DFT results

Formula, Symmetry, Theory, Average volume per atom [A^3/atom]
trigonal MoTa₂S₂Se₄, No. 156, vdW-DF2, 24